- Mo-Co-Al compound MoCo4Al5 in #123: HSE06 (remark: doubtful: the cells may be in different spin or electronic states, so their differences needn't come from the stated change) formation energy from the elements -0.36 eV atom⁻¹
- ZrTa3O6 (zirconium tantalum oxide) in #148: LDA (remark: doubtful: it includes the strain energy of another functional's geometry) formation energy from the elements -3.11 eV atom⁻¹
- CrV2Te4 (chromium vanadium telluride) in #12: MACE-MPA-0 (machine-learned potential) formation energy from the elements -0.29 eV atom⁻¹
- B4P3As in #160: LDA formation energy from the elements -0.35 eV atom⁻¹
- ordered Sn0.6Si0.4 in #74: HSE06 (remark: doubtful: it includes the strain energy of another functional's geometry) formation energy from the elements 0.15 eV atom⁻¹
- La-Ni-Mn-Pb compound La2Ni3MnPb4 in #115: r2SCAN (remark: not the ground state) formation energy from the elements -0.31 eV atom⁻¹
- Tl2CuCl2Br2 in I4/mmm: vdW-DF-cx (remark: doubtful: it includes the strain energy of another functional's geometry) formation energy from the elements -0.90 eV atom⁻¹
- SnSb2Se2Te2 in #119: PET-OMat-S (machine-learned potential) formation energy from the elements -0.11 eV atom⁻¹